Sc4Pt2AgAu [R-3m]
functional: r2SCAN meta-GGA
gold 5d occupation number per atom: 9.6
occupied Au 5d band center relative to the Fermi level: -5.46 eV

BiZrGe2O8 [I-4m2]
functional: r2SCAN meta-GGA
germanium 4s occupation number per atom: 0.5
occupied Ge 4s band center relative to the Fermi level: -7.87 eV
germanium 4p occupation number per atom: 0.9
occupied Ge 4p band center relative to the Fermi level: -4.94 eV
oxygen 2p occupation number per atom: 5.0
occupied O 2p band center relative to the Fermi level: -3.41 eV

HfTcCoSn [F-43m]
functional: r2SCAN meta-GGA
hafnium 5d occupation number per atom: 3.1
occupied Hf 5d band center relative to the Fermi level: -2.91 eV
technetium 4d occupation number per atom: 6.5
occupied Tc 4d band center relative to the Fermi level: -2.17 eV
cobalt 3d occupation number per atom: 7.9
occupied Co 3d band center relative to the Fermi level: -2.17 eV

ScIr5Ga4 [P4/mmm]
functional: r2SCAN meta-GGA
gallium 4p occupation number per atom: 2.2
occupied Ga 4p band center relative to the Fermi level: -5.16 eV

Au7In2SnBi2 [C2/m]
functional: r2SCAN meta-GGA
tin 5s occupation number per atom: 1.7
occupied Sn 5s band center relative to the Fermi level: -7.15 eV
tin 5p occupation number per atom: 2.8
occupied Sn 5p band center relative to the Fermi level: -4.06 eV
bismuth 6s occupation number per atom: 1.9
occupied Bi 6s band center relative to the Fermi level: -10.94 eV

NiFeSnO4 [Imma]
functional: r²SCAN+U
tin 5p occupation number per atom: 0.9
barycentre of the filled part of the Sn 5p band referenced to the valence band edge Ev: -5.68 eV
oxygen 2p occupation number per atom: 5.1
barycentre of the filled part of the O 2p band referenced to the valence band edge Ev: -4.21 eV

Ca3Pt5Zn6 [Pmmn]
functional: r2SCAN meta-GGA
platinum 5d occupation number per atom: 9.4
occupied Pt 5d band center relative to the Fermi level: -3.21 eV
zinc 3d occupation number per atom: 10
occupied Zn 3d band center relative to the Fermi level: -7.36 eV

La2Mn3FeGe4 [P-4m2]
functional: r2SCAN meta-GGA
iron 3d occupation number per atom: 6.7
occupied Fe 3d band center relative to the Fermi level: -2.44 eV
germanium 4s occupation number per atom: 1.4
occupied Ge 4s band center relative to the Fermi level: -9.01 eV
germanium 4p occupation number per atom: 3.2
occupied Ge 4p band center relative to the Fermi level: -2.93 eV

ordered GeTe0.75Se0.25 [P2/c]
functional: r²SCAN+rVV10
germanium 4s occupation number per atom: 1.9
barycentre of the filled part of the Ge 4s band referenced to the valence band edge Ev: -7.63 eV
germanium 4p occupation number per atom: 2.1
tellurium 5s occupation number per atom: 1.8
barycentre of the filled part of the Te 5s band referenced to the valence band edge Ev: -11.66 eV
tellurium 5p occupation number per atom: 4.1

YMgIr2Ga2 [P-3m1]
functional: r2SCAN meta-GGA
gallium 4p occupation number per atom: 2.4
occupied Ga 4p band center relative to the Fermi level: -3.53 eV

RuPtGaAl [Pmmm]
functional: r2SCAN meta-GGA
gallium 4p occupation number per atom: 2.2
occupied Ga 4p band center relative to the Fermi level: -5.11 eV
aluminum 3p occupation number per atom: 2.0
occupied Al 3p band center relative to the Fermi level: -5.18 eV

Mg3Ag3In2 [Pmmn]
functional: r2SCAN meta-GGA
silver 4d occupation number per atom: 9.8
occupied Ag 4d band center relative to the Fermi level: -5.37 eV
indium 5s occupation number per atom: 1.5
occupied In 5s band center relative to the Fermi level: -5.98 eV
indium 5p occupation number per atom: 3.1
occupied In 5p band center relative to the Fermi level: -3.05 eV

RbScHBP2O9 [P-1]
functional: r2SCAN meta-GGA
rubidium 4p occupation number per atom: 6.0
barycentre of the filled part of the Rb 4p band referenced to the valence band edge Ev: -8.10 eV
scandium 3d occupation number per atom: 1.1
barycentre of the filled part of the Sc 3d band referenced to the valence band edge Ev: -3.23 eV
hydrogen 1s occupation number per atom: 0.3
barycentre of the filled part of the H 1s band referenced to the valence band edge Ev: -6.45 eV

HfPdAgIn [F-43m]
functional: r2SCAN meta-GGA
hafnium 5d occupation number per atom: 3.0
occupied Hf 5d band center relative to the Fermi level: -2.53 eV
palladium 4d occupation number per atom: 9.2
occupied Pd 4d band center relative to the Fermi level: -3.51 eV
silver 4d occupation number per atom: 9.7
occupied Ag 4d band center relative to the Fermi level: -5.76 eV

La12Co6Bi [Im-3]
functional: r2SCAN meta-GGA
bismuth 6s occupation number per atom: 1.7
occupied Bi 6s band center relative to the Fermi level: -10.85 eV
bismuth 6p occupation number per atom: 3.7
occupied Bi 6p band center relative to the Fermi level: -2.47 eV

Sc2GeO5 [C2/c]
functional: r2SCAN meta-GGA
oxygen 2p occupation number per atom: 5.0
barycentre of the filled part of the O 2p band referenced to the valence band edge Ev: -1.94 eV

Pd2PtSn4 [C2/m]
functional: r2SCAN meta-GGA
tin 5p occupation number per atom: 2.5
occupied Sn 5p band center relative to the Fermi level: -3.34 eV

Li4ZnH6 [Cc]
functional: r2SCAN meta-GGA
zinc 3d occupation number per atom: 10
barycentre of the filled part of the Zn 3d band referenced to the valence band edge Ev: -5.47 eV
hydrogen 1s occupation number per atom: 1.6
barycentre of the filled part of the H 1s band referenced to the valence band edge Ev: -1.71 eV

C6H20N6O8Pt [P-1]
functional: r²SCAN+rVV10
nitrogen 2p occupation number per atom: 3.1
barycentre of the filled part of the N 2p band referenced to the valence band edge Ev: -6.44 eV
hydrogen 1s occupation number per atom: 0.5
barycentre of the filled part of the H 1s band referenced to the valence band edge Ev: -5.40 eV

Sc6AgAu5 [Cmmm]
functional: r2SCAN meta-GGA
scandium 3d occupation number per atom: 1.9
occupied Sc 3d band center relative to the Fermi level: -2.34 eV
silver 4d occupation number per atom: 9.7
occupied Ag 4d band center relative to the Fermi level: -5.34 eV
gold 5d occupation number per atom: 9.6
occupied Au 5d band center relative to the Fermi level: -5.23 eV

Ba2C [P4/mmm]
functional: r2SCAN meta-GGA
barium 5p occupation number per atom: 6.0
occupied Ba 5p band center relative to the Fermi level: -14.58 eV
carbon 2p occupation number per atom: 3.4
occupied C 2p band center relative to the Fermi level: -4.26 eV

Cu3PSe2S2 [Pmn2_1]
functional: r2SCAN meta-GGA
copper 3d occupation number per atom: 9.8
barycentre of the filled part of the Cu 3d band referenced to the valence band edge Ev: -2.28 eV
phosphorus 3p occupation number per atom: 2.9
selenium 4p occupation number per atom: 4.6
barycentre of the filled part of the Se 4p band referenced to the valence band edge Ev: -3.98 eV
sulfur 3p occupation number per atom: 4.7

silver [R-3m]
functional: r2SCAN meta-GGA
silver 4d occupation number per atom: 9.9
occupied Ag 4d band center relative to the Fermi level: -4.74 eV

lanthanum indate [R-3c]
functional: r2SCAN meta-GGA
indium 5p occupation number per atom: 0.7
barycentre of the filled part of the In 5p band referenced to the valence band edge Ev: -2.83 eV
oxygen 2p occupation number per atom: 4.9
barycentre of the filled part of the O 2p band referenced to the valence band edge Ev: -1.65 eV

BiRhTiO6 [P312]
functional: r2SCAN meta-GGA
titanium 3d occupation number per atom: 1.9
occupied Ti 3d band center relative to the Fermi level: -4.23 eV
oxygen 2p occupation number per atom: 4.9
occupied O 2p band center relative to the Fermi level: -3.61 eV

Bi2NiRuO6 [P2_1/c]
functional: r²SCAN+U
bismuth 6s occupation number per atom: 1.8
barycentre of the filled part of the Bi 6s band referenced to the valence band edge Ev: -9.23 eV
bismuth 6p occupation number per atom: 1.3
barycentre of the filled part of the Bi 6p band referenced to the valence band edge Ev: -4.84 eV
nickel 3d occupation number per atom: 8.2
barycentre of the filled part of the Ni 3d band referenced to the valence band edge Ev: -4.01 eV

C6H17NO2P2 [P-1]
functional: r²SCAN+rVV10
oxygen 2p occupation number per atom: 5.0
barycentre of the filled part of the O 2p band referenced to the valence band edge Ev: -2.23 eV
nitrogen 2p occupation number per atom: 3.7
barycentre of the filled part of the N 2p band referenced to the valence band edge Ev: -3.87 eV

Y7Cu3Te12 [P1]
functional: r²SCAN+rVV10
yttrium 4d occupation number per atom: 1.9
copper 3d occupation number per atom: 9.8
barycentre of the filled part of the Cu 3d band referenced to the valence band edge Ev: -2.50 eV
tellurium 5s occupation number per atom: 1.7
barycentre of the filled part of the Te 5s band referenced to the valence band edge Ev: -11.02 eV
tellurium 5p occupation number per atom: 4.6

K5NaF6 [C2/m]
functional: r2SCAN meta-GGA
potassium 3p occupation number per atom: 6.0
barycentre of the filled part of the K 3p band referenced to the valence band edge Ev: -9.64 eV
fluorine 2p occupation number per atom: 5.8
barycentre of the filled part of the F 2p band referenced to the valence band edge Ev: -0.32 eV

Zr2Mn5AlB2 [P4/mbm]
functional: r2SCAN meta-GGA
boron 2p occupation number per atom: 2.7
occupied B 2p band center relative to the Fermi level: -3.56 eV

Cu6GaO8 [Fm-3m]
functional: r2SCAN meta-GGA
oxygen 2p occupation number per atom: 5.0
occupied O 2p band center relative to the Fermi level: -4.63 eV

Ca6Ag2N [P21/c]
functional: r2SCAN meta-GGA
silver 4d occupation number per atom: 9.9
occupied Ag 4d band center relative to the Fermi level: -5.07 eV
nitrogen 2p occupation number per atom: 5.0
occupied N 2p band center relative to the Fermi level: -2.75 eV